DFT results

According to PBEsol, diffusion of P within the plane of the Σ3 (111)/[1-10] symmetric tilt GB of FCC Ir (remark: the same calculation in r2SCAN missed its lab check) has a relative stability of substitutional P (energy above the lowest-energy P state there) of 0.00 eV and an energy of the P–vacancy complex on Ir sites above the most stable P configuration there of 0.67 eV.